According to r2SCAN+rVV10, BiAg3Cl7 (No. 8) has a VB1–VB2 splitting in the spin channel of the VBM of 0.06 eV.